Simulation summary

rutile GeO2 (P42/mnm) with a 4.17% Mo fraction on the Ge sublattice (1.5×10²¹ cm⁻³), neutral dopants in a periodic supercell, undoped r2SCAN lattice parameters, without SOC | LAK on r2SCAN geometries (remark: not checked against measurements) | calculated mean energy of the third-lowest majority-spin Mo d level in the gap (above the valence band edge) 2.83 eV | calculated bottom of the third-lowest majority-spin Mo d level in the gap (above the valence band edge) 2.81 eV | calculated top of the third-lowest majority-spin Mo d level in the gap (above the valence band edge) 2.85 eV | filling of the third-lowest majority-spin Mo d level in the gap 0.0 % | share on Mo of the third-lowest majority-spin Mo d level in the gap 77 %